Calculated properties

Within GGA-PBE, Ti2AsO (P63/mmc) is found to have a modulus of rigidity (G) of 79.1 GPa and a Young's modulus (Y) of 204 GPa.
rhombohedral Co3FeCe2 (R-3m) (no spin) was studied in GGA-PBE, where its modulus of rigidity (G) equals 18 GPa and its Young's modulus (Y) equals 52 GPa.
Within r2SCAN meta-GGA, rhombohedral Ir3Rh3Sc2B (R3m) is found to have a modulus of rigidity (G) of 121 GPa and a Young's modulus (Y) of 310 GPa.
orthorhombic Ni4CoB5 (Cmcm) was studied in r2SCAN meta-GGA, where its modulus of rigidity (G) equals 131.9 GPa and its Young's modulus (Y) equals 343 GPa.
Within r2SCAN+rVV10, monoclinic iodic anhydride (I2O5) (P21/c) is found to have a modulus of rigidity (G) of 21 GPa and a Young's modulus (Y) of 51 GPa.
Within GGA-PBE, TbTaO4 (P2/c) is found to have a modulus of rigidity (G) of 68.3 GPa and a Young's modulus (Y) of 177 GPa.
Within r2SCAN meta-GGA, rhombohedral NbTaCN (R3m) is found to have a modulus of rigidity (G) of 174.7 GPa and a Young's modulus (Y) of 442 GPa.
Within r2SCAN+rVV10, orthorhombic potassium aurate(III) (KAuO2) (Pmmm) is found to have a modulus of rigidity (G) of 28.1 GPa and a Young's modulus (Y) of 73.3 GPa.
hexagonal V2CrN3 (P-62m) was studied in GGA-PBE, where its modulus of rigidity (G) equals 258.1 GPa and its Young's modulus (Y) equals 618 GPa.
Within r2SCAN meta-GGA, rhombohedral ZnLi3Ge (R3m) is found to have a modulus of rigidity (G) of 37.4 GPa and a Young's modulus (Y) of 87 GPa.
trigonal IrOs2Ti3 (P-3m1) was studied in r2SCAN meta-GGA, where its modulus of rigidity (G) equals 127 GPa and its Young's modulus (Y) equals 327 GPa.
Within r2SCAN meta-GGA, Cs2TlAgCl6 (Fm-3m) is found to have a modulus of rigidity (G) of 12 GPa and a Young's modulus (Y) of 33 GPa.
Within r2SCAN meta-GGA, CuAl2-type NiTa2 is found to have a modulus of rigidity (G) of 98 GPa and a Young's modulus (Y) of 258 GPa.
Within r2SCAN meta-GGA, PdCuSn (P63/mmc) is found to have a modulus of rigidity (G) of 14 GPa and a Young's modulus (Y) of 41 GPa.
orthorhombic CoTaB2 (Pnma) was studied in GGA-PBE, where its modulus of rigidity (G) equals 202.6 GPa and its Young's modulus (Y) equals 495 GPa.
In the lab, ZrO2 (monoclinic, P21/c) shows a shear modulus of 97 GPa (polycrystal, extrapolated to zero porosity). In the lab, ZrO2 (phase not stated) shows a Young's modulus of 205 GPa (298 K, typical structural ceramic). polar orthorhombic zirconium(IV) oxide was studied in r2SCAN meta-GGA, where its modulus of rigidity (G) equals 107 GPa and its Young's modulus (Y) equals 273 GPa.